DFT results

[r²SCAN+U] Ba2Ni3F10 [C2/m]: rms displacement at 298 K (Ba, a) = 0.091 Å, rms displacement at 298 K (Ba, b) = 0.096 Å, rms displacement at 298 K (Ba, c) = 0.092 Å, rms displacement at 298 K (Ni, a) = 0.077 Å, rms displacement at 298 K (Ni, b) = 0.076 Å, rms displacement at 298 K (Ni, c) = 0.083 Å
[r²SCAN+rVV10] cesium guanidinate (CH4CsN3) [Pnma]: rms displacement at 298 K (Cs, a) = 0.155 Å, rms displacement at 298 K (Cs, b) = 0.135 Å, rms displacement at 298 K (Cs, c) = 0.153 Å, rms displacement at 298 K (C, a) = 0.147 Å, rms displacement at 298 K (C, b) = 0.119 Å, rms displacement at 298 K (C, c) = 0.141 Å
[r2SCAN] AgSiBO4 [I-4]: rms displacement at 298 K (O, c) = 0.092 Å, rms displacement at 298 K (O, perpendicular to c) = 0.082 Å
[r²SCAN+U] FeUO4 [Pca21]: rms displacement at 298 K (O, a) = 0.087 Å, rms displacement at 298 K (O, b) = 0.091 Å, rms displacement at 298 K (O, c) = 0.091 Å
[r²SCAN+U] YBi2FeO6 [R3]: rms displacement at 298 K (O, c) = 0.102 Å, rms displacement at 298 K (O, perpendicular to c) = 0.100 Å
[r²SCAN+U] Sr3YFeO6 [R-3c]: rms displacement at 298 K (O, c) = 0.077 Å, rms displacement at 298 K (O, perpendicular to c) = 0.087 Å
[r2SCAN] Rb3Li2GaMo4O16 [I-42d]: rms displacement at 298 K (Rb, c) = 0.182 Å, rms displacement at 298 K (Rb, perpendicular to c) = 0.171 Å, rms displacement at 298 K (Li, c) = 0.155 Å, rms displacement at 298 K (Li, perpendicular to c) = 0.146 Å, rms displacement at 298 K (Ga, c) = 0.116 Å, rms displacement at 298 K (Ga, perpendicular to c) = 0.140 Å
[r2SCAN] CuInZrS3 [P21/m]: rms displacement at 298 K (Zr, a) = 0.103 Å, rms displacement at 298 K (Zr, b) = 0.080 Å, rms displacement at 298 K (Zr, c) = 0.102 Å, rms displacement at 298 K (S, a) = 0.104 Å, rms displacement at 298 K (S, b) = 0.092 Å, rms displacement at 298 K (S, c) = 0.103 Å
[r²SCAN+rVV10] CsTl2CdCl5 [I4/mcm]: rms displacement at 298 K (Cs, c) = 0.217 Å, rms displacement at 298 K (Cs, perpendicular to c) = 0.151 Å, rms displacement at 298 K (Tl, c) = 0.164 Å, rms displacement at 298 K (Tl, perpendicular to c) = 0.226 Å, rms displacement at 298 K (Cd, c) = 0.136 Å, rms displacement at 298 K (Cd, perpendicular to c) = 0.171 Å
[r2SCAN] PrHo3S6 [P21/m]: rms displacement at 298 K (Pr, a) = 0.082 Å, rms displacement at 298 K (Pr, b) = 0.075 Å, rms displacement at 298 K (Pr, c) = 0.084 Å, rms displacement at 298 K (Ho, a) = 0.088 Å, rms displacement at 298 K (Ho, b) = 0.082 Å, rms displacement at 298 K (Ho, c) = 0.084 Å
[r²SCAN+rVV10] CrNbSe4S [P2_1/m]: rms displacement at 298 K (Se, a) = 0.096 Å, rms displacement at 298 K (Se, b) = 0.089 Å, rms displacement at 298 K (Se, c) = 0.093 Å, rms displacement at 298 K (S, a) = 0.082 Å, rms displacement at 298 K (S, b) = 0.081 Å, rms displacement at 298 K (S, c) = 0.077 Å
[r2SCAN] K2Mg(H2P2O7)2·2H2O [P-1]: rms displacement at 298 K (O, a) = 0.134 Å, rms displacement at 298 K (O, b) = 0.143 Å, rms displacement at 298 K (O, c) = 0.127 Å
[r2SCAN] Li4Zn(NH2)6 [C222_1]: rms displacement at 298 K (N, a) = 0.134 Å, rms displacement at 298 K (N, b) = 0.122 Å, rms displacement at 298 K (N, c) = 0.132 Å, rms displacement at 298 K (H, a) = 0.212 Å, rms displacement at 298 K (H, b) = 0.213 Å, rms displacement at 298 K (H, c) = 0.211 Å
[r2SCAN] strontium zinc tungstate (Sr2ZnWO6) [P2_1/c]: rms displacement at 298 K (Sr, a) = 0.089 Å, rms displacement at 298 K (Sr, b) = 0.094 Å, rms displacement at 298 K (Sr, c) = 0.092 Å, rms displacement at 298 K (Zn, a) = 0.077 Å, rms displacement at 298 K (Zn, b) = 0.076 Å, rms displacement at 298 K (Zn, c) = 0.081 Å
[r²SCAN+rVV10] La2Se3 [P21/m]: rms displacement at 298 K (La, a) = 0.102 Å, rms displacement at 298 K (La, b) = 0.086 Å, rms displacement at 298 K (La, c) = 0.089 Å, rms displacement at 298 K (Se, a) = 0.099 Å, rms displacement at 298 K (Se, b) = 0.097 Å, rms displacement at 298 K (Se, c) = 0.101 Å
[r2SCAN] Sr2CuCrO3S [P4/nmm]: rms displacement at 298 K (O, c) = 0.088 Å, rms displacement at 298 K (O, perpendicular to c) = 0.083 Å, rms displacement at 298 K (S, c) = 0.093 Å, rms displacement at 298 K (S, perpendicular to c) = 0.085 Å
[r2SCAN] YAgSe2 [P-421m]: rms displacement at 298 K (Ag, c) = 0.182 Å, rms displacement at 298 K (Ag, perpendicular to c) = 0.135 Å, rms displacement at 298 K (Y, c) = 0.097 Å, rms displacement at 298 K (Y, perpendicular to c) = 0.098 Å, rms displacement at 298 K (Se, c) = 0.102 Å, rms displacement at 298 K (Se, perpendicular to c) = 0.101 Å
[r²SCAN+rVV10] YPSe2S2 [P-1]: rms displacement at 298 K (Y, a) = 0.103 Å, rms displacement at 298 K (Y, b) = 0.123 Å, rms displacement at 298 K (Y, c) = 0.145 Å, rms displacement at 298 K (P, a) = 0.103 Å, rms displacement at 298 K (P, b) = 0.110 Å, rms displacement at 298 K (P, c) = 0.131 Å
[r²SCAN+rVV10] K2YbMgBi2 [P-4m2]: rms displacement at 298 K (K, c) = 0.153 Å, rms displacement at 298 K (K, perpendicular to c) = 0.173 Å, rms displacement at 298 K (Yb, c) = 0.125 Å, rms displacement at 298 K (Yb, perpendicular to c) = 0.114 Å, rms displacement at 298 K (Mg, c) = 0.144 Å, rms displacement at 298 K (Mg, perpendicular to c) = 0.123 Å
[r²SCAN+U] LiMnO2 [Pmmn]: rms displacement at 298 K (Li, a) = 0.114 Å, rms displacement at 298 K (Li, b) = 0.183 Å, rms displacement at 298 K (Li, c) = 0.102 Å, rms displacement at 298 K (Mn, a) = 0.054 Å, rms displacement at 298 K (Mn, b) = 0.076 Å, rms displacement at 298 K (Mn, c) = 0.062 Å
[r2SCAN] Ca2ScTaO6 [P2_1/m]: rms displacement at 298 K (Ta, a) = 0.056 Å, rms displacement at 298 K (Ta, b) = 0.059 Å, rms displacement at 298 K (Ta, c) = 0.052 Å, rms displacement at 298 K (O, a) = 0.080 Å, rms displacement at 298 K (O, b) = 0.083 Å, rms displacement at 298 K (O, c) = 0.080 Å
[r²SCAN+rVV10] Mg2Ga2Te2S3 [P-3m1]: rms displacement at 298 K (S, c) = 0.109 Å, rms displacement at 298 K (S, perpendicular to c) = 0.113 Å
[r²SCAN+rVV10] PbHfS3 [Pnma]: rms displacement at 298 K (S, a) = 0.111 Å, rms displacement at 298 K (S, b) = 0.090 Å, rms displacement at 298 K (S, c) = 0.096 Å
[r²SCAN+rVV10] Ca5Se4S [Immm]: rms displacement at 298 K (S, a) = 0.088 Å, rms displacement at 298 K (S, b) = 0.093 Å, rms displacement at 298 K (S, c) = 0.089 Å
[r2SCAN] Pt5AgSi [P4/mmm]: rms displacement at 298 K (Pt, c) = 0.077 Å, rms displacement at 298 K (Pt, perpendicular to c) = 0.077 Å, rms displacement at 298 K (Ag, c) = 0.074 Å, rms displacement at 298 K (Ag, perpendicular to c) = 0.078 Å, rms displacement at 298 K (Si, c) = 0.077 Å, rms displacement at 298 K (Si, perpendicular to c) = 0.077 Å
[r2SCAN] BaGeTeO6 [P-6c2]: rms displacement at 298 K (Ba, c) = 0.075 Å, rms displacement at 298 K (Ba, perpendicular to c) = 0.090 Å, rms displacement at 298 K (Ge, c) = 0.082 Å, rms displacement at 298 K (Ge, perpendicular to c) = 0.063 Å, rms displacement at 298 K (Te, c) = 0.076 Å, rms displacement at 298 K (Te, perpendicular to c) = 0.060 Å
[r2SCAN] Cu4TiS4 [I-42m]: rms displacement at 298 K (Cu, c) = 0.114 Å, rms displacement at 298 K (Cu, perpendicular to c) = 0.113 Å, rms displacement at 298 K (Ti, c) = 0.074 Å, rms displacement at 298 K (Ti, perpendicular to c) = 0.069 Å, rms displacement at 298 K (S, c) = 0.092 Å, rms displacement at 298 K (S, perpendicular to c) = 0.089 Å
[r2SCAN] RbGaPH [P3m1]: rms displacement at 298 K (Rb, c) = 0.172 Å, rms displacement at 298 K (Rb, perpendicular to c) = 0.144 Å, rms displacement at 298 K (Ga, c) = 0.110 Å, rms displacement at 298 K (Ga, perpendicular to c) = 0.099 Å, rms displacement at 298 K (P, c) = 0.143 Å, rms displacement at 298 K (P, perpendicular to c) = 0.089 Å
[r²SCAN+rVV10] CrSbSe4 [C2/m]: rms displacement at 298 K (Cr, a) = 0.105 Å, rms displacement at 298 K (Cr, b) = 0.084 Å, rms displacement at 298 K (Cr, c) = 0.080 Å, rms displacement at 298 K (Sb, a) = 0.116 Å, rms displacement at 298 K (Sb, b) = 0.084 Å, rms displacement at 298 K (Sb, c) = 0.084 Å
[r²SCAN+U] rhodochrosite (manganese carbonate): rms displacement at 298 K (Mn, c) = 0.086 Å, rms displacement at 298 K (Mn, perpendicular to c) = 0.081 Å, rms displacement at 298 K (C, c) = 0.083 Å, rms displacement at 298 K (C, perpendicular to c) = 0.075 Å, rms displacement at 298 K (O, c) = 0.107 Å, rms displacement at 298 K (O, perpendicular to c) = 0.085 Å
[r²SCAN+U+rVV10] (VO)2F4·3H2O [C2/c]: rms displacement at 298 K (H, a) = 0.182 Å, rms displacement at 298 K (H, b) = 0.171 Å, rms displacement at 298 K (H, c) = 0.180 Å, rms displacement at 298 K (F, a) = 0.127 Å, rms displacement at 298 K (F, b) = 0.111 Å, rms displacement at 298 K (F, c) = 0.114 Å
[r2SCAN] CuMgRhF6 [P4_2nm]: rms displacement at 298 K (F, c) = 0.102 Å, rms displacement at 298 K (F, perpendicular to c) = 0.118 Å